We ran HSE06 on orthorhombic hafnium tin oxide (HfSnO4) (Cmmm, #65) and found that its energy of formation is -2.64 eV/atom.
When calcite-type GaBO3 (R-3c, #167) is calculated with Boltzmann equation in the hybrid HSE06, the share of the lattice thermal conductivity that is tunnelling between modes at 300 K by the Boltzmann equation in HSE06 is 3.00 %, the ratio of the best direction's lattice thermal conductivity to the worst's at 300 K by the Boltzmann equation in HSE06 is 1.02, the lattice thermal conductivity in its worst direction at 300 K by the Boltzmann equation in HSE06 is 15.54 W/(m K), the mean width of the phonons, as a share of their frequency, at 300 K by the Boltzmann equation in HSE06 is 1.20 % and the mean lattice thermal conductivity in HSE06 at 300 K is 15.65 W/(m K).
We ran r²SCAN on tetragonal Zr-Cd compound Zr2Cd3 (I4/mmm, #139) and found that its volume is 21.6 Å³/atom.
We ran r²SCAN+rVV10 on the (11-24) face of hexagonal potassium copper selenide (KCuSe) (P6_3/mmc, #194) and found that its ionization energy is 3.33 eV.
When monoclinic hafnium zirconium nitride (Hf5ZrN5) (C2/m, #12) is calculated with r²SCAN, the calculated band gap is 0.00 eV.
When rhombohedral platinum sulfide (Pt3S2) (R32, #155) is calculated with r²SCAN, the energy of formation is -0.05 eV/atom.
We ran PBEsol, with independent particles on L21 Cu2ZrIn (gap: HSE06, wavelength: 365, period: 100, width: 30, height: 150) and found that its film's refractive index n at 365 nm is 3.44 and its film's extinction coefficient k at 365 nm is 2.27.
We ran r²SCAN on SrSmAl4 (F-43m) and found that its energy of formation is -0.40 eV/atom.